Simulation summary

Task: estimate the PET-OMAD-S (machine-learned potential) result for CSi9 (Imm2).
Answer: softest optical mode frequency at q = 0 (negative if unstable) 109.0 1/cm

Task: estimate the EAM (force field) result for FeAuNi2 (R-3m).
Answer: softest optical mode frequency at q = 0 (negative if unstable) 55.70 1/cm

Q: What does PET-MAD-S 1.6 (machine-learned potential) give for La2HfN2S2 (P-6m2)?
A: The softest optical mode frequency at q = 0 (negative if unstable) is 28.50 1/cm.

Task: estimate the PBEsol+D3(BJ) result for trigonal HgZnAsI (#156).
Answer: softest optical mode frequency at q = 0 (negative if unstable) 10.38 1/cm

Task: estimate the GGA-PBEsol result for cubic RhAl₂ (#225).
Answer: softest optical mode frequency at q = 0 (negative if unstable) 254.9 1/cm

Q: What does PET-OMAD-S (machine-learned potential) give for monoclinic ordered Sn₀.₃₇₅Si₀.₆₂₅ (#6)?
A: The softest optical mode frequency at q = 0 (negative if unstable) is 54.00 1/cm.

Task: estimate the EAM (force field) result for tetragonal TiWCu₂ (#99) (remark: doubtful: it relaxed to a cell whose proportions differ from the given one's by over 8%).
Answer: softest optical mode frequency at q = 0 (negative if unstable) 138.1 1/cm

Q: What does PET-OMAD-S (machine-learned potential) give for tetragonal Lu₃InN₄ (#139)?
A: The softest optical mode frequency at q = 0 (negative if unstable) is 111.6 1/cm.

Q: What does GGA-PBE give for sinoite (disilicon dinitride oxide)?
A: The softest optical mode frequency at q = 0 (negative if unstable) is 174.9 1/cm.

Q: What does SevenNet-0 (machine-learned potential) give for orthorhombic NaLaSn₂O₆ (#44)?
A: The softest optical mode frequency at q = 0 (negative if unstable) is 40.18 1/cm.

Task: estimate the rev-vdW-DF2 result for hexagonal MoZrSe₄ (#187) (+2% biaxial strain in the (0001) plane).
Answer: softest optical mode frequency at q = 0 (negative if unstable) 20.66 1/cm

Task: estimate the SevenNet-l3i5 (machine-learned potential) result for Mg2GeCoO4 (R3m).
Answer: softest optical mode frequency at q = 0 (negative if unstable) -83.02 1/cm

Q: What does r²SCAN+SOC give for B32 sodium thallide?
A: The softest optical mode frequency at q = 0 (negative if unstable) is 72.37 1/cm.

Q: What does PET-OMAD-S (machine-learned potential) give for monoclinic Ga₅AlN₆ (#8)?
A: The softest optical mode frequency at q = 0 (negative if unstable) is 117.5 1/cm.

Task: estimate the LDA result for delta-WN (P-6m2).
Answer: softest optical mode frequency at q = 0 (negative if unstable) 488.0 1/cm

Q: What does GGA-PBEsol give for cubic CsKNiF₆ (#216)?
A: The softest optical mode frequency at q = 0 (negative if unstable) is 66.80 1/cm.